Task: estimate the r2SCAN+rVV10 result for TiO2 (anatase, 8 f.u.) with Ti partially replaced by 2 Ga and 2 Ta (stress-free C2/m cell, most stable atomic arrangement found) (remark: not checked against measurements).
Answer: mean bond length of Ti 1.948 Å, shortest bond of Ti 1.883 Å, effective coordination number of Ti 5.9, largest displacement of Ti from its ideal site 0.07 Å, mean bond length of Ga 1.971 Å and shortest bond of Ga 1.931 Å

Task: estimate the rev-vdW-DF2 result for RuCl2(CO)2 on N-precovered Ru(0001) (5.9 N/nm²) (simulation cell of 1.02 nm² in the surface plane).
Answer: shortest bond from adsorbate Ru to surface Ru 2.74 Å, shortest bond from adsorbate Cl to surface Ru 2.42 Å, longest Ru-C bond length within the adsorbate 1.90 Å, C-O bond length within the adsorbate 1.15 Å and Ru-Cl bond length within the adsorbate 2.43 Å

Task: estimate the HISS result for substitutional C at the Si site near the interface between SiO2 and the polar faces of 4H-SiC (0.8 Å deep in 4H-SiC, interface 1, Si-face (0001) 4H-SiC/SiO2) (remark: one site in one model; a metastable level in HSE06; includes a wider rearrangement of the stack; its depth differs with its charge; the same calculation in HSE06 missed its lab check).
Answer: transition level above valence band of 4H-SiC (+2/+1) 1.06 eV and transition level above valence band of 4H-SiC (+1/0) 0.63 eV

Q: What does transition-state theory on optB88-vdW//r2SCAN+rVV10 (no better than guessing on published processes) give for the initial uptake of Mo(C6H6)2 after the inhibitor bis(dimethylamino)dimethylsilane (100 Pa; a layer with a one-molecule gap in each cell wherever it stays) on bare TiN(100) vs. amorphous SiO2 (4.1 OH nm⁻²) (gas-phase precursor at a pressure of 10 Pa) (remark: r2SCAN+rVV10 missed its lab check on sticking probabilities; first steps on ideal surfaces, not a film's selectivity; one patch of a glass that a learned potential made; the slab has a lower form; this approach missed its lab check on selectivity; uptake on SiO2 is rough; uptake on TiN(100) is rough)?
A: The log10 of the uptake rate on TiN(100) over that on SiO2 (150 °C) is 4.5 and the log10 of the uptake rate on TiN(100) over that on SiO2 (250 °C) is 3.8.